## Al2Pt in Fm-3m, C1 (fluorite) structure, hydrostatic pressure held at 4 GPa, pulled along [111] with the remaining stresses relaxed to that hydrostatic state, stress and strain zeroed after pressurization
r²SCAN results
remark: past the first instability in r2SCAN
enthalpy per atom at 15% tensile strain relative to zero strain: 121.4 meV per atom
enthalpy per atom at 17.5% tensile strain relative to zero strain: 156.9 meV per atom
enthalpy per atom at 20% tensile strain relative to zero strain: 194.5 meV per atom
enthalpy per atom at 22.5% tensile strain relative to zero strain: 233.8 meV per atom
enthalpy per atom at 25% tensile strain relative to zero strain: 276.0 meV per atom
enthalpy per atom at 27.5% tensile strain relative to zero strain: 320.4 meV per atom

## Rh in Fm-3m, under a constant hydrostatic pressure of 4 GPa, in tension along [111], other stresses relaxed, stress and strain counted from the hydrostatic state
r²SCAN results
remark: run without spin, though a magnetic state lies lower at the highest stress
enthalpy per atom at 1% tensile strain relative to zero strain: 2.1 meV per atom
enthalpy per atom at 2.5% tensile strain relative to zero strain: 12.6 meV per atom
enthalpy per atom at 5% tensile strain relative to zero strain: 47.3 meV per atom
enthalpy per atom at 7.5% tensile strain relative to zero strain: 99.2 meV per atom

## BAs in F-43m, (111)[11-2] shear superimposed on a constant hydrostatic tensile stress of 2 GPa, other stress components relaxed, stress and strain relative to the hydrostatic state
r²SCAN results
enthalpy change on shearing to 21% strain at constant pressure: 186.6 meV per atom
enthalpy change on shearing to 24.5% strain at constant pressure: 241.6 meV per atom
enthalpy change on shearing to 28% strain at constant pressure: 300.1 meV per atom
enthalpy change on shearing to 31.5% strain at constant pressure: 360.9 meV per atom
enthalpy change on shearing to 35% strain at constant pressure: 423.4 meV per atom
enthalpy change on shearing to 38.5% strain at constant pressure: 486.1 meV per atom

## AlCo in Pm-3m, relaxed (110)[001] shear, constant hydrostatic P = 4 GPa, stress and strain measured from the pressurized state
r²SCAN results
remark: run without spin, though a magnetic state lies lower at the highest stress
enthalpy change on shearing to 1.4% strain at constant pressure: 1.1 meV per atom
enthalpy change on shearing to 3.5% strain at constant pressure: 7.2 meV per atom
enthalpy change on shearing to 7% strain at constant pressure: 28.7 meV per atom
enthalpy change on shearing to 10.5% strain at constant pressure: 63.1 meV per atom
enthalpy change on shearing to 14% strain at constant pressure: 108.4 meV per atom
enthalpy change on shearing to 17.5% strain at constant pressure: 162.5 meV per atom